First-principles data

* CsNa2Cl3·2H2O (C2/c): r²SCAN electron mass (at 14° from a) 0.43 m_e, electron mass (across that direction) 0.44 m_e
* SnSr2 (Pnma): r²SCAN electron mass (along b) 0.12 m_e, electron mass (along a) 0.55 m_e, electron mass (along c) 0.62 m_e
* TaPNCl7 (P21/c): r2SCAN+rVV10 electron mass (along b) 14 m_e, electron mass (at 8° from a) 30 m_e
* C9H18Cl4N3O2P3 (P-1): r2SCAN+rVV10 electron mass (at 8° from b) 2.1 m_e, electron mass (at 9° from the normal to the bc plane) 11 m_e, electron mass (at 2° from the normal to the ab plane) 23 m_e
* C16H6O10Ti2 (I4122): r2SCAN+rVV10 electron mass (along c) 2.5 m_e
* BiAgOSe (Pca21): r²SCAN electron mass (along a) 0.21 m_e, electron mass (along c) 0.21 m_e, electron mass (along b) 0.40 m_e
* Fe3OF5 (Pmn21): r2SCAN+U electron mass (along a) 16 m_e, electron mass (along b) 37 m_e
* Cs6H3IBr2 (C2/m): r2SCAN+rVV10 electron mass (at 22° from [10−1]) 0.52 m_e, electron mass (along b) 0.56 m_e, electron mass (at 19° from [101]) 0.57 m_e
* tetragonal AuCsCl3 perovskite (I4/mmm): r2SCAN+rVV10 electron mass (in the ab plane) 0.15 m_e
* PuY3Rb4Se8 (R-3m): r2SCAN+rVV10 electron mass (in the ab plane) 7.8 m_e
* BiTlRb2 (P21/m): r2SCAN+rVV10 electron mass (along b) 0.090 m_e, electron mass (at 19° from [10−1]) 0.23 m_e, electron mass (at 2° from [101]) 2.4 m_e
* BaNi2S3 (P41212): r²SCAN electron mass (in the ab plane) 1.7 m_e, electron mass (along c) 0.84 m_e
* KScS2O8 (P-3m1): r²SCAN electron mass (in the ab plane) 1.1 m_e, electron mass (along c) 11 m_e
* InMnTlCl4 (P21/m): r2SCAN+U+rVV10 electron mass (along b) 0.50 m_e, electron mass (at 19° from a) 0.60 m_e, electron mass (at 19° from the normal to the ab plane) 0.77 m_e
* SrInF5 (C2/c): r²SCAN electron mass (along c) 0.62 m_e, electron mass (normal to the bc plane) 0.65 m_e, electron mass (along b) 0.66 m_e
* HfLiNaO3 (C2/c): r²SCAN electron mass (at 8° from [101]) 0.57 m_e, electron mass (along b) 0.76 m_e, electron mass (at 5° from [10−1]) 2.2 m_e
* SnPuKS3 (P21/m): r2SCAN+rVV10 electron mass (along b) 3.6 m_e, electron mass (along [101]) 21 m_e
* Hf7Ba2O16 (R-3): r²SCAN electron mass (in the ab plane) 1.1 m_e
* Pu3PaRb3S8 (R-3m): r2SCAN+rVV10 electron mass (in the ab plane) 38 m_e
* Cs4As2S5 (Cm): r2SCAN+rVV10 electron mass (along b) 0.93 m_e, electron mass (at 13° from [101]) 1.1 m_e, electron mass (along [10−1]) 2.4 m_e
* RbSbCl6 (C2/c): r2SCAN+rVV10 electron mass (at 14° from the normal to the bc plane) 1.6 m_e, electron mass (at 14° from c) 3.6 m_e, electron mass (along b) 4.0 m_e
* PtPdMnO6 (P-31c): r²SCAN electron mass (in the ab plane) 1.5 m_e, electron mass (along c) 0.64 m_e
* C20H14CdO10 (P-1): r2SCAN+rVV10 electron mass (at 9° from [011]) 4.3 m_e, electron mass (at 6° from [110]) 18 m_e
* VAlNaCl6 (P-31c): r2SCAN+U electron mass (in the ab plane) 21 m_e, electron mass (along c) 22 m_e